Calculated properties

compound  symmetry  functional  energy of mixing from LiNbO3 and NaNbO3 in the R3c structure [meV/atom]
Li3NaNb4O12  #146  PBEsol  14.06